Computed values

Formula & Case & Functional & Remark & Shortest Si–Si bond length [Å] & Largest bonded Si–Si distance [Å] & Si–Sb bond length to the adsorbate [Å] \\
\hline
H–Si(100)(2×1) with one Si–H bond per dimer atom & surface Si atom (bonded to 3 Si, and to Sb of the adsorbate; level with the adsorbate-free surface's top heavy atom) beside the adsorbed product of the step Si-H* + Sb(OEt)3 → Si-Sb(OEt)2* + EtOH, coverage 0.85 per nm² & r2SCAN+rVV10 & the product may have lower forms & 2.35 & 2.41 & 2.62 \\